Simulation summary

- rhombohedral Bi (R-3m), +0.75% shear strain between [1-100] and [11-20]: MACE-MPA-0 (machine-learned potential) energy relative to the unstrained cell 0.084 meV/atom, shear stress 0.102 GPa
- Pt2ZnGe2 (P-3m1), pressurized to 4 GPa: GGA-PBEsol volume 16.2 Å³/atom